Ti2FeRh2CuAl2 [P-4m2], neutral Fe-on-Cu antisite, 32-atom cell | HSE06 | DOS near E_F (about ±0.4 eV) 0.208 states/eV per atom